Calculated properties

DFT-PBEsol gives ordered Ba0.5Ca2.5GaO in I4/mmm, no. 139 a transverse speed of sound in a polycrystal of 2.975 km/s and an elastic Debye temperature of 346.8 K.
HISS predicts that MoW3O8 in Pm-3m has a transverse speed of sound in a polycrystal of 4.337 km/s and an elastic Debye temperature of 669.4 K.